- a free-standing (100) film of 6 cation layers cut from antipolar orthorhombic (Pbca) Hf0.5Zr0.5O2, indexed on a 10.0 × 5.2 × 5.1 Å cell, Hf and Zr in alternate planes, with 1 × (3 O replaced by 2 N) on each face per 27 Å² cell: one-shot HSE06 on r²SCAN+rVV10 orbitals and geometries (remark: not checked against measurements; the k-mesh can miss a band edge) ionisation potential referenced to the higher of the two faces' vacuum levels 7.11 eV, ionisation energy on the lower-vacuum-level side 5.76 eV, electron affinity (EA) at the higher-vacuum-level face 3.76 eV, electron affinity relative to the lower of the film's two vacuum levels 2.41 eV, computed E$_g$ (counting any surface states) 3.34 eV